Simulation summary

hybrid DFT (HSE06) predicts that interstitial oxygen near the interface between amorphous HfO2 and the underlying amorphous In2O3 (1.1 Å into the amorphous In2O3 from interface 2, bonded to 2 In + 1 O at charge +2, bonded to 1 Hf + 3 In at charge -2) (remark: one site in one model; its depth differs with its charge; this method missed its lab check) has an isotropic O-17 hyperfine coupling of the atom with the most spin (charge state +1) of -54.0 MHz.